{"compound": "TiCo2Se3", "space_group": "P21/m, monoclinic", "method": "rVV10", "theoretical energy gap [eV]": 0.00}